Computed values

| Formula | Symmetry | System | Theory | Remark | Result |
|---|---|---|---|---|---|
| Rb2MnCu2Te4 | C2/m, no. 12 | - | HSE06 | - | calculated band gap 0.00 eV |
| KCl2 | C2/m, no. 12 | (001) facet, 8.8 Å slab | HSE06 | - | surface energy 0.19 J/m2 |
| Zn2SbPI2 | Pm, no. 6 | - | mTASK | - | onset of strong absorption (10 per μm) 3.137 eV; reflectance at 589 nm 19.09 %; refractive index at 589 nm 2.551; extinction coefficient at 589 nm 0.025; refractive index at 193 nm 2.053; extinction coefficient at 193 nm 1.612 |
| VCo4Ga3 | I4/mmm, no. 139 | (100) facet, 8.0 Å slab | PBEsol | - | density of states within about 0.2 eV of the Fermi level 0.668 states/eV per atom; largest spin moment on one atom 0.000 μB |
| Th3P4-type trihafnium tetranitride | - | silver substitutional on hafnium (Ag_Hf), sublattice concentration 1/24 | PBEsol | - | substitution energy 8.93 eV |
| MnRe5Cd2Ge4 | Cmmm | - | PBEsol | not the ground state | Poisson's ratio (Hill average) 0.285; longitudinal speed of sound in a polycrystal 4.906 km/s; transverse speed of sound in a polycrystal 2.691 km/s; elastic Debye temperature 344.5 K |
| Zr2Fe8SiGe3 | Amm2, no. 38 | - | rMS-RPBEl | - | density of states within about 0.4 eV of the Fermi level 0.719 states/eV per atom; spin polarisation near the Fermi level -8.17 %; largest spin moment on one atom 1.290 μB |
| In5As2Sb3 | Cm, no. 8 | tin substitutional on antimony (Sn_Sb) (site 2 of 3), sublattice concentration 1/9 | r2SCAN+rVV10 | - | substitution energy 0.87 eV |
| HgZn2S3 | R3m, no. 160 | (11-20) facet, 5.8 Å slab | PBEsol | - | electron affinity 4.05 eV |
| Cd3Zn2SeTe4 | I-4m2, no. 119 | (100) facet, 6.6 Å slab | HSE06 | - | calculated smallest direct gap 1.975 eV |
| Sr2RuGa3 | P63/mmc | neutral Sr vacancy, 36-atom cell, from the pure elements | optPBE-vdW | doubtful: it includes the strain energy of another functional's geometry | formation energy 1.47 eV |
| Sb2AsS2 | C2/m, no. 12 | molybdenum substitutional on antimony (Mo_Sb) (3-fold site), sublattice concentration 1/12 | LDA | - | net spin moment of the cell 2.979 μB; largest spin moment on one atom 1.999 μB |
| VSn2Se6 | C2/m | sheet, 2 layers | r2SCAN+D3(BJ) | - | ionization energy 5.88 eV |
| CaLa2ThN4 | I4/mmm, no. 139 | - | HSEsol | - | calculated band gap 1.01 eV |
| lead hafnium oxide (PbHfO3) | C2/m, no. 12 | (110) facet, 14.9 Å slab | PBEsol | - | surface energy 0.62 J/m2 |
| CsKNa2SeTe | P4mm, no. 99 | - | rev-vdW-DF2 | doubtful: it includes the strain energy of another functional's geometry | energy of mixing from K2Na2SeTe and Cs2Na2SeTe in the P4mm structure 8.322 meV/atom |
| CdCoOS | P4/nmm | (100) surface, 11.2 Å film | LDA | - | work function 4.76 eV |
| TiCoSi | P-62m | - | PBEsol | doubtful: two programs disagree under PBEsol | extinction coefficient at 589 nm 3.501 |
| Sr2ZnGa4Al3 | P-4m2, no. 115 | neutral gallium-site vacancy (V_Ga) (site 3 of 3), 30-atom supercell | HSE06 | - | density of states within about 0.4 eV of the Fermi level 0.233 states/eV per atom |
| Zr8Au | I4/mmm, no. 139 | - | PET-OMAD-S (machine-learned potential) | doubtful: it relaxed to a cell whose proportions differ from the given one's by over 8% | formation energy -0.13 eV/atom |
| Hf2AlN MAX phase | P6_3/mmc, no. 194 | (11-20) facet, 7.9 Å slab | optB86b-vdW | - | density of states within about 0.2 eV of the Fermi level 0.610 states/eV per atom |
| Sr2Au7Zn | P-4m2, no. 115 | neutral gold-site vacancy (V_Au) (site 2 of 5), 30-atom supercell | r2SCAN | - | density of states within about 0.4 eV of the Fermi level 0.356 states/eV per atom |
| Hg2Mo2Ni3Ir | I4mm | - | PBEsol | - | bulk modulus 198 GPa |
| PbCd5S3Te3 | Cm, no. 8 | neutral cadmium-site vacancy (V_Cd) (site 4 of 5), 36-atom cell, μi = μi(pure element) | optPBE-vdW | doubtful: it includes the strain energy of another functional's geometry | formation energy 1.76 eV |
| Cs2PdS2 | Immm, no. 71 | - | r2SCAN | - | volume 29.4 Å³/atom |
| CuAl2-type Ta2Ni | - | (100) facet, 6.2 Å slab | PBEsol | - | density of states within about 0.2 eV of the Fermi level 1.198 states/eV per atom |
| RbCrSe2 | R3m, no. 160 | (11-20) facet, 3.8 Å slab | PBEsol | - | largest spin moment on one atom 2.943 μB |
| YIrSi3 | I4mm, no. 107 | arsenic substitutional on silicon (As_Si) (5-fold site), sublattice concentration 1/15 | LDA | - | density of states within about 0.4 eV of the Fermi level 0.309 states/eV per atom |
| RbK2H2F | I4/mmm | - | revTPSS | - | calculated band gap 4.34 eV |
| Fe3Sn | - | film with its surfaces parallel to the (10-10) planes, ~9 Å thick, outermost Sn replaced by Ga | PBEsol | - | density of states within about 0.2 eV of the Fermi level 0.875 states/eV per atom; spin polarisation near the Fermi level -32.69 %; largest spin moment on one atom 2.542 μB |
| InAsF6 | R-3, no. 148 | (11-20) facet, 7.6 Å slab | r2SCAN+SOC | - | calculated smallest direct gap 4.375 eV |
| TaFeAs | Pnma, no. 62 | - | r2SCAN | - | density of states within about 0.4 eV of the Fermi level 0.464 states/eV per atom |